Simulation summary

DD-PBE0 on HSE06 geometries gives v_Hf in ferroelectric orthorhombic hafnia (charge state -3, total spin 1/2, approximate point group C1) (remark: this charge is never the stable one; the electron may be partly the host's own) a sum of Hf atomic spin populations of -0.02 electrons and a sum of O atomic spin populations of 1.02 electrons.